DFT results

C1 Pb1 Si1 Sn1 [No. 25] by rev-vdW-DF2 (remark: doubtful) => Fermi-surface average of vF 7.413 10⁵ m/s
Al1 O6 Sc2 Y1 [No. 187], 16 GPa by LDA => electron band mass 0.58 mₑ